Calculated properties

At the ωB97X-D3(BJ) level, the reactant complex of the gas-phase oxidative addition Ir(acac)(CO) + NH3 → IrH(acac)(NH2)(CO) (singlet; acac: acetylacetonate) shows an entropy change from the isolated reactants at 298 K and 1 bar of -153.2 J/(mol K) and a q_Hirshfeld (first reactant fragment) of -0.30 e.
According to r²SCAN+rVV10, the reaction O-H* + SiCl4 → O-SiCl3* + HCl (first ligand exchange) on 2×1-reconstructed silicon (100) surface with each dimer capped by one OH and one H, every OH at the same end along the row (simulation cell of area 1.18 nm²) (remark: its k-points omit Γ, so the gap may be too wide) has a slab ε_LUMO referenced to the vacuum level (after the step, any evolved gas removed) of -3.59 eV.
At the BEEF-vdW on rev-vdW-DF2 geometries level, an ordered monolayer of the carboxylic acid C5H10O2 (R-COOH → RCOO* + ½ H2, R = butyl) on bare TiN(100) (3.2 molecules per nm², 2 per cell) (remark: this kind of calculation missed its lab check; such changes were mostly too negative) shows a work function difference (coated minus uncoated) of 0.31 eV.
According to r²SCAN+rVV10, polar orthorhombic (Pca21) Hf0.5Zr0.5O2 with Al on 12.5% of the cation sites and Nb on 12.5% of the cation sites (fully relaxed (zero stress), one Hf12Zr12Al4Nb4O64 SQS realization, single ferroelectric domain, Voigt axes 1 ∥ long lattice vector and 3 ∥ P counted from fluorite) (remark: not checked against measurements; functionals disagree widely) has a piezoelectric tensor element e33 of -2.06 C/m2.
According to r2SCAN meta-GGA, Pca2₁ Hf0.5Zr0.5O2 with 6.25% Sr on cation sites, compensated by vacancies on 3.12% of O sites ((001) film, 0% biaxial strain, Hf15Zr15Sr2O62 SQS cell, single domain, axis 1 = long axis, axis 3 ∥ P (fluorite reference)) (remark: not checked against measurements) has a stiffness coefficient C44 of 85 GPa, a stiffness coefficient C55 of 72 GPa and a stiffness coefficient C66 of 100 GPa.
According to PBEsol ΔSCF on r²SCAN+rVV10 geometries, a C atom (in C7H11HfN; bonded to 3 H and N; one of 2 alike) of the adsorbed product of the step O-H* + O-Hf(C5H5)(NMe2)2* → (O)2Hf(C5H5)(NMe2)* + HNMe2 (earlier: HfCp(NMe2)3 binds at O-H and loses NMe2 as HNMe2) on hydroxylated m-HfO2(-111) with terminal and bridging OH coverages of 2.3 and 2.3 nm⁻² (θ = 0.76 nm⁻²) (remark: its lab check passed, but had no case like this; the product may have lower forms) has a C 1s BE (vs. E_vac of the adsorbate-free surface, one-point calibration to experiment) of 290.32 eV.
According to CCSD(T)//ωB97X-D3(BJ), the gas-phase dissociative electron attachment e⁻ + InMePh → InPh + CH3⁻ (remark: not checked against measurements) has a thermochemical reaction threshold ΔE(0 K) of 0.97 eV.
According to r²SCAN + T-matrix, a Li interstitial defect (Li_i) in zinc-blende indium arsenide (defect charge of +1) (remark: not checked against measurements; the defect's scattering is probably a little low; a weak resonance can come from the cell's size; the host's gap nearly or wholly closes in this functional) has a resonant frequency of phonon–defect scattering of 2.4 THz.
According to r²SCAN+rVV10, SiMe2(NMe2)2 adsorbed on bare θ-TaN(0001), ending in Ta (coverage 1.12 per nm², intact) (remark: the surface is metastable, as it has a lower form; at best metastable, as a reacted form is lower in r2SCAN+rVV10) has a sum of the net atomic Bader charges over the adsorbate of -1.14 e and an adsorption-induced work function change of -1.78 eV.
According to r2SCAN meta-GGA, a Na interstitial defect (Na_i) in hafnium nitride (HfN) [Fm-3m] has a QTAIM atomic charge q(Na) of 0.73 e, a Na site moment, m(Na) of 0.0 μ_B, a defect relaxation volume of 16.6 Å³, a d_min(Na-N) of 2.05 Å and a d_min(Na-Hf) of 2.31 Å.
At the a mean-field microkinetic model on rev-vdW-DF2 (worse than guessing on published processes) level, thermal ALD of Rh on Rh(111) from Rh(acac)3, then Zn(C2H5)2 (doses: 10 Pa for 2 s then 100 Pa for 10 s, with 5 s purges, acac: acetylacetonate) (remark: this model missed its lab check; the model has no sink for the precursor's carbon, so any that stays limits growth; saturation is unsure, as dense layers rebuild the surface; no growth of Rh, with solid C favoured; that may be false, as this functional puts deposition too far uphill) shows a net growth per cycle (GPC) of Rh at 100 °C of 0.00 atoms/nm², a net growth per cycle (GPC) of Rh at 200 °C of 0.00 atoms/nm², a net growth per cycle (GPC) of Rh at 300 °C of 0.00 atoms/nm² and a net growth per cycle (GPC) of Rh at 400 °C of 0.00 atoms/nm².
According to scalar-relativistic r²SCAN, an isolated neutral Si–Cr atom pair (lowest electronic state found, interaction energy divided by the bare nuclear Coulomb repulsion) (remark: not checked against measurements) has a screening function φ(0.45 Å) of 0.0891, a screening function φ(0.5 Å) of 0.0734, a screening function φ(0.6 Å) of 0.0521, a screening function φ(0.7 Å) of 0.0386, a screening function φ(0.8 Å) of 0.0281 and a screening function φ(0.9 Å) of 0.0193.
At the HISS level, Bi on Si's site in alpha-quartz SiO2 [P3221] (net spin 0 μB at charge +1 and 1 μB at charge 0) (remark: such values missed their lab check) shows an emission FWHM at 0 K for electron capture in charge state +1 of 0.52 eV and a FWHM at 0 K of the luminescence from hole capture by a centre of charge 0 of 0.59 eV.
At the TASK on r²SCAN geometries level, Te-substituted InP (F-43m, 1.56% Te occupancy on the P site, 3.1×10²⁰ cm⁻³) (regular array of uncharged dopant atoms, r2SCAN+rVV10-optimized cell of the undoped host, spin-orbit effects omitted) (remark: not checked against measurements) shows a ratio of doped to pristine band group velocity at the Fermi level, with supercell folding corrected for of 1, a spectral weight of the unfolded band at the Fermi surface of 98 %, a Te contribution to the band at the Fermi level of 0.8 % and a Fermi-surface band character from the original atom on the dopant site, before substitution of 0.7 %.
At the PBEsol on r²SCAN geometries level, vacancy-assisted Cr migration in scandium trialuminide (Al3Sc) [Pm-3m] (substituting for Al, as a complex with a vacant Al site) shows a Cr magnetic moment in the lowest-energy configuration of 2.81 μ_B.
At the r2SCAN meta-GGA level, a Cl–B defect pair (Cl_C–B_C) in 4H-silicon carbide [P63mc] (4H polytype, charge 0, C1 symmetry, local vibrational mode: the only one, mainly a stretch of Si-B) (remark: may lie within the host's longitudinal optical band) shows a ¹¹B→¹⁰B isotope shift of the harmonic frequency for the defect's B atom of 33.5 cm⁻¹ and a Δω_harm (²⁸Si→³⁰Si, one Si at 1.85 Å from defect B) of -4.1 cm⁻¹.